{"formula": "SnPb2SiO8", "sg": "#3", "xc": "PBEsol", "volume per atom [Å³ per atom]": 12}
{"formula": "K3NaTe2", "sg": "P-4m2", "xc": "PBE", "volume per atom [Å³ per atom]": 43}